Simulation summary

HSE06-D3(BJ)//r2SCAN+rVV10 gives the etch step *Hf + *NH2 + HF(g) + NH3(g) → *Hf-F + NH3(g) + NH3(g) (HF turning NH2 into NH3, with NH3 as the proton's relay) on aminated monoclinic HfO2 (001), bearing 3.8 bridging NH2 per nm² and 3.8 bridging OH per nm² (1.06 nm² cell) (remark: not checked against measurements; a better way to the gas may need less; the surface is metastable, as it has a lower form) an E_des of both gaseous products of 1.63 eV.